Task: estimate the LAK + Boltzmann transport with a constant mean free path result for MnP-type GeRh (crystal structure from r2SCAN, cell edges b, a, c in order of increasing length) (remark: the same calculation in r2SCAN missed its lab check; so anisotropic that a polycrystal's value can lie far from the mean).
Answer: apparent carrier density from the size of the mean Hall coefficient at 295 K 2.40 ×10²² cm⁻³ and Hall mobility at 295 K per nm of mean free path 1.85 cm²/(V s)

Task: estimate the DFT (PBEsol) result for zb-AlN:Mg,Ti with Mg on 12.5% and Ti on 12.5% of cation sites (zero stress, one Al36Mg6Ti6N48 special quasirandom structure (SQS)) (remark: not checked against measurements).
Answer: energy relative to the wurtzite phase 32.9 meV per formula unit

Q: What does r²SCAN+rVV10//rev-vdW-DF2 give for CH3NCH2 adsorbed on the Al/Sc termination of Al3Sc(111) (remark: the same calculation in rev-vdW-DF2 missed its lab check on binding energies)?
A: The harmonic free energy of adsorption at 10 Pa (200 °C) is -0.88 eV, the harmonic free energy of adsorption at 10 Pa (300 °C) is -0.61 eV and the harmonic free energy of adsorption at 10 Pa (400 °C) is -0.34 eV.

Task: estimate the r²SCAN-D4/SMD//B3LYP-D4 result for acid hydrolysis of the Sn–O bond in the SnO2 cluster model Sn(OH)3-OSn(OH)3 by aqueous H3O⁺ (reactants plus 4 explicit H2O, etchant conc. 1 M, hydrolysis route) (remark: this method missed its lab check; the change with temperature is unreliable; the metal has fewer neighbors than in many solids, so may react far more easily than its film; the metal may hold too few waters; ωB97M-V's barriers on metals are below measured ones; forms with a further bridge, which can be much lower, were left out).
Answer: log10 of the Eyring rate per bond in s⁻¹ (80 °C, 1 mol/L of etchant) 6.2 and log10 of the Eyring rate per bond in s⁻¹ (160 °C, 1 mol/L of etchant) 7.4